At the HSE06 ΔSCF on r²SCAN+rVV10 geometries level, a surface Si atom (bonded to Si and 2 Ge, and to C of the adsorbate; 2.0 Å below the adsorbate-free surface's top heavy atom) beside reacted AlMe2Cl (split into CH3AlCl2 (with Cl from the slab, on Cl) and CH3 (on Si)) on Si0.5Ge0.5(100)-(2×1), with one Cl on each dimer atom (coverage 0.82 per nm²) (remark: its lab check passed, but had no case like this; one random arrangement of the alloy; other products may be lower) shows a core-level Si 2p3/2 binding energy (from the vacuum level of the adsorbate-free surface, calibrated to one measured line) of 105.44 eV and a core-level Si 2p3/2 binding-energy shift (relative to the substrate's own line) of 0.01 eV.

According to rev-vdW-DF2, subsurface H interstitial in Ru(10-11) (H coverage 10.6 atoms/nm² (7 per cell), most weakly bound atom at its most stable site 2.15–4.3 Å below the surface, the rest staying adsorbed) has a largest displacement of a host atom (in the cell, from all its H atoms together) of 0.06 Å and a strain energy of the host lattice (in the cell, from all its H atoms together) of 0.17 eV.